Computed values

Crystal, Space group, System, Theory, Remark, Result
HfTa4Nb2C7, "C2/m, #12", "V_C[0] center (next to 2 Hf, 1 Nb and 3 Ta), 28-atom cell, μi = μi(pure element)", HSE06, doubtful: it includes the strain energy of another functional's geometry, formation energy E_f 0.84 eV
Cu4Mo3WO14, P1, -, PBEsol, doubtful: the cell isn't fully relaxed, hole conductivity effective mass (directional harmonic mean) 1.966 mₑ; Hill-averaged shear modulus GH 19.23 GPa; modulus of elasticity (Hill average) 52.24 GPa; largest normal-mode wavenumber at the simulation cell's Brillouin-zone center 930.4 cm^-1; ΔH_mix relative to Cu2Mo2O7 (P-1) and Cu2W2O7 (P-1) -1.988 meV/atom; Voigt-Reuss-Hill Poisson ratio ν_VRH 0.358
Ti2Ta2Co4Al5Ni3, "Cm, #8", -, PBEsol, -, heat of formation -0.25 eV/atom
CeH2P2O6, -, "La_Ce center in a sheet, sublattice concentration 1/4", r2SCAN, -, E_vac − EF 7.20 eV
hcp Ru, -, "Cu_Ru center, biaxial ε∥ = +1.6% on (0001), 2.78% Cu", PBEsol, -, density of states within about 0.4 eV of the Fermi energy 0.834 states/eV per atom
stannite-type Cu2CdSnSe4, -, "Bi_Sn center, sublattice concentration 1/4", PBEsol, -, substitution energy 0.96 eV
ordered Mg0.5Cd0.5Se0.5Te0.5, "Cc, #9", -, PBEsol, -, vt (polycrystal) 1.710 km s⁻¹; Debye temperature from elastic constants 183.9 K
TiV7, R-3m, "neutral V vacancy (next to 1 Ti and 13 V), 32-atom cell, Ti-rich", PBEsol, -, formation energy E_f 2.18 eV
LaYAsSb (11-20), "R3m, #160", thickness t = 10.8 Å, r2SCAN, -, surface energy γ 1.17 J/m^2
Co4Ag5Cu3, "P3m1, #156", "Au_Ag center (site 5 of 5), dopant: Au, 20%", HSE06, -, density of states within about 0.4 eV of the Fermi energy 0.302 states/eV per atom; spin polarization near the Fermi level -24.49 %; total magnetic moment per cell 8.515 Bohr magnetons; highest spin moment of any atom 2.325 Bohr magnetons
HfPd2Cu (1 1 0), "P4/mmm, #123", thickness t = 4.7 Å, r2SCAN, -, surface energy γ 1.49 J/m^2
VMo, "Fd-3m, #227", -, LDA, doubtful: it includes the strain energy of another functional's geometry, heat of formation -0.09 eV/atom
Mg4HgPbSe4Te2, Cm, -, HSE06, doubtful: it includes the strain energy of another functional's geometry, heat of formation -0.97 eV/atom
Fe2Al3, "I4/mmm, #139", -, PBEsol, -, density of states within about 0.4 eV of the Fermi energy 0.897 states/eV per atom; spin polarization near the Fermi level -14.48 %; highest spin moment of any atom 0.142 Bohr magnetons
Ga3Al4N7, "C2/m, #12", "V_Al[0] center (site 1 of 2), 42 atoms/cell", PBEsol, doubtful, total magnetic moment per cell 0.465 Bohr magnetons; highest spin moment of any atom 0.038 Bohr magnetons
Ni5Ga2Si, "I4/mmm, #139", "V_Si[0] center, 32-atom cell, μi = μi(pure element)", BEEF-vdW, doubtful: it includes the strain energy of another functional's geometry, formation energy E_f 2.72 eV